Formula & Space group & Case & experimental value & Functional & Remark & Electron affinity χ [eV] \\
\hline
GaSe & - & atomically thin sheet, biaxial strain ε∥ = +2% & - & DFT-PBEsol & - & 4.1 \\
ordered AlP0.5Sb0.5 (11-20) & R3m, rhombohedral & 8.3 Å thick film & - & PBE0@PBE & - & 3.6 \\
AgP2 (001) & P21/c, monoclinic & 10.9 Å thick film & - & HSE06@PBE & doubtful: the step to a band edge, which was taken from another method's bands, may not hold here & 5.1 \\
Si3N4 & - & (0001) film, about 7 Å thick, with P for the outermost N & - & HSE06@PBE & - & 3.9 \\
Ga6Te4SeS & - & atomically thin sheet & - & DFT-r2SCAN & doubtful & 3.5 \\
NaBiS2 (11-20) & R-3m, rhombohedral & 4.0 Å thick film & - & PBE+D3 & - & 2.4 \\
SnO2 (0001) & P3221, trigonal & 12.5 Å thick film & SnO2 (P42/mnm): electron affinity 4.45 eV & r²SCAN+rVV10 & - & 5.4 \\
lonsdaleite Ge (0001) & - & 6.7 Å layer with hydrogen surface passivation & - & DFT-PBE & - & 4.1 \\
GaAlO3 (11-20) & R3c, rhombohedral & 9.8 Å thick film & - & DFT-r2SCAN & - & 4.5 \\
Cs3BrI2 & P4/mmm & (110) surface, 9.4 Å film & - & RPBE & - & 1.3 \\
zinc-blende AlP (110) & F-43m, cubic & 11.7 Å thick film & - & PW91 & - & 4.3 \\
ordered Sn0.5Si0.5O2 (100) & I-4, tetragonal & 8.0 Å thick film & - & DFT (LDA) & - & 5.9 \\
CoIrCl6 & - & indium substitutional on iridium (In(Ir)) in a sheet, 1 out of 4 & - & WC & - & 5.5 \\
Ag2O & - & slab cut parallel to the (111) plane, ≈8 Å thick, O → S substitution at the outermost O sites & - & DFT (LDA) & - & 4.6 \\
Sn3TeSSe4 & - & atomically thin sheet & - & PBE0@PBE & doubtful & 4.7 \\
InGa2P3 (010) & Imm2, orthorhombic & 11.8 Å thick film & - & DFT-PBEsol & doubtful: the k-points may have missed a band edge, or a crossing of bands & 4.4 \\
BiNbTe4 (100) & Pmn21, orthorhombic & 7.6 Å thick film & - & DFT-PBEsol & - & 4.5 \\
ordoñezite (ZnSb2O6) & - & (001) surface, 4.7 Å thick film & - & PBE+D3(BJ) & - & 5.9 \\
SrB6 & Pm-3m & (311) surface, 5.0 Å film & - & DFT-PBEsol & - & 3.5 \\
WSSe & P-3m1, trigonal & atomically thin sheet, 3-layer stack & - & DFT (LDA) & doubtful & 4.6 \\
alpha-CuInSe2 (110) & - & 6.1 Å thick film & CuInSe2 (I-42d): electron affinity 4.6 eV & DFT-PBEsol & - & 4.5 \\
InAl2P3 & - & slab cut parallel to the (010) plane, t_film ≈ 12 Å, surface ∥ parent {110}_cubic, outermost P → As & - & PBE+D3(BJ) & - & 4.3 \\
scheelite LaNbO4 (001) & - & 5.9 Å thick film & - & DFT-PBEsol & - & 2.6 \\
InSbSeTe2 & R3m, rhombohedral & atomically thin sheet, 1L & - & PBE+D3(BJ) & doubtful & 4.8 \\